We ran ωB97M-V//ωB97X-D3(BJ) on the gas-phase dissociative electron attachment e⁻ + Ta(iPr)F4 → Ta(iPr)F3⁻ (rearranged) + F (remark: not checked against measurements) and found that its thermochemical threshold energy at 0 K is 4.85 eV.
We ran PBE0-D3(BJ)//ωB97X-D3(BJ) on the gas-phase DEA reaction RuOF₃ + e⁻ → RuOF₂ + F⁻ (remark: not checked against measurements) and found that its thermochemical threshold energy at 0 K is -0.15 eV.
We ran PBE0-D3(BJ)//ωB97X-D3(BJ) on the gas-phase dissociative ionization e⁻ + PtF3 → PtF2 + F⁺ + 2 e⁻ (remark: not checked against measurements) and found that its thermochemical threshold energy at 0 K is 19.69 eV.
We ran r²SCAN-D4//ωB97X-D3(BJ) on the gas-phase dissociative electron attachment e⁻ + GeH3F → GeH3⁻ + F (remark: not checked against measurements) and found that its thermochemical threshold energy at 0 K is 3.68 eV.
We ran B2GP-PLYP-D3(BJ)//ωB97X-D3(BJ) on the reaction HfCl₃(OAc)(g) + e⁻ → HfCl₃(g) + OAc⁻(g) (remark: not checked against measurements) and found that its thermochemical threshold energy at 0 K is 2.58 eV.
We ran r²SCAN-D4//ωB97X-D3(BJ) on the gas-phase dissociative ionization e⁻ + Hf(NH2)(NMe2)2 → Hf(NMe2)2⁺ + NH2 + 2 e⁻ (remark: not checked against measurements) and found that its thermochemical threshold energy at 0 K is 9.96 eV.
We ran PBE0-D3(BJ)//ωB97X-D3(BJ) on the gas-phase ion-pair formation e⁻ + isoprene → CH2CHCCH2⁺ + CH3⁻ + e⁻ (parent molecule: 2-methyl-1,3-butadiene) (remark: not checked against measurements) and found that its thermochemical threshold energy at 0 K is 11.36 eV.
We ran PBE0-D3(BJ)//ωB97X-D3(BJ) on dissociative electron ionisation of an isolated MoO₂(NH₂) molecule into MoO(NH₂)⁺, atomic oxygen and 2 outgoing electrons (remark: not checked against measurements) and found that its thermochemical threshold energy at 0 K is 14.02 eV.
We ran PBE0-D3(BJ)//ωB97X-D3(BJ) on the electron-induced heterolysis Co(SiH₃)(CO)₄ → Co(CO)₄⁺ + SiH₃⁻ in the gas phase (remark: not checked against measurements; the double hybrid and the other functionals disagree; a ground state's spin is unsure) and found that its thermochemical threshold energy at 0 K is 8.40 eV.
We ran PBE0-D3(BJ)//ωB97X-D3(BJ) on the reaction Zn(NCO)₂(g) + e⁻ → Zn(NCO)(g) + NCO⁻(g) (remark: not checked against measurements) and found that its thermochemical threshold energy at 0 K is 0.91 eV.
We ran ωB97M-V//ωB97X-D3(BJ) on the gas-phase ion-pair formation e⁻ + B(OiPr)3 → B(OiPr)2⁺ + OiPr⁻ + e⁻ (remark: not checked against measurements) and found that its thermochemical threshold energy at 0 K is 9.54 eV.
We ran B2GP-PLYP-D3(BJ)//ωB97X-D3(BJ) on the gas-phase dissociative electron attachment e⁻ + RhCp(CO)(PF3) → Rh(CO)(PF3) + Cp⁻ (remark: not checked against measurements) and found that its thermochemical threshold energy at 0 K is 2.34 eV.
We ran B2GP-PLYP-D3(BJ)//ωB97X-D3(BJ) on the Cl-loss channel forming C₂H₅⁻ in DEA to gaseous C₂H₅Cl (parent molecule: chloroethane) (remark: not checked against measurements) and found that its thermochemical threshold energy at 0 K is 3.82 eV.
We ran PBE0-D3(BJ)//ωB97X-D3(BJ) on Cl⁻ formation from gaseous NbFCl₄ by electron-induced ion-pair dissociation, leaving NbFCl₃⁺ (remark: not checked against measurements) and found that its thermochemical threshold energy at 0 K is 7.41 eV.
When the reaction SnH₂(NH₂)₂(g) + e⁻ → SnH₂(NH₂)(g) + NH₂⁻(g) is calculated with r²SCAN-D4//ωB97X-D3(BJ) (remark: not checked against measurements), the thermochemical threshold energy at 0 K is 2.33 eV.
We ran B2GP-PLYP-D3(BJ)//ωB97X-D3(BJ) on the gas-phase dissociative ionization e⁻ + Ge(NMe2) → Ge + NMe2⁺ + 2 e⁻ (remark: not checked against measurements; an atom's spin-orbit lowering may be too small; a ground state's spin is unsure; the ion is taken intact, though it has a lower isomer) and found that its thermochemical threshold energy at 0 K is 12.08 eV.